Calculated properties

We ran CHGNet 0.3.0 (machine-learned potential) on Al3PN2 (Cmc21) and found that its volume is 13 Å³ per atom.

When hexagonal Zn$_4$InAlO$_7$ (P6$_3$/mmc) is calculated with HSE06, the computed smallest direct gap is 2.877 eV.

We ran MACE-MPA-0 (machine-learned potential) on rhombohedral Zr$_3$Si$_3$N$_8$ (R3) and found that its elastic constant C44 is 57.09 GPa, its Poisson's ratio (Hill average) is 0.282, its longitudinal speed of sound in a polycrystal is 6.787 km/s, its transverse speed of sound in a polycrystal is 3.742 km/s and its elastic Debye temperature is 543.5 K.

When a two-dimensional crystal of Zr$_3$TiS$_8$ is calculated with r2SCAN, the electron affinity is 5.6 eV.

When hexagonal SrScCu$_{10}$ (P6/mmm) (P = 16 GPa) is calculated with CHGNet 0.3.0 (machine-learned potential), the volume is 13 Å³ per atom.

We ran PBE on tetragonal Ba$_2$ZrTiO$_6$ (P4/mmm) and found that its volume is 14 Å³ per atom.

When monoclinic Ga$_3$AlO$_6$ (Cm) (-1% uniaxial strain parallel to [001]) is calculated with LDA, the volume is 10 Å³ per atom.

When Ga2TeSe (P-6m2) (-3% biaxial strain in the (0001) plane) is calculated with PBE+D3(BJ), the volume is 26 Å³ per atom.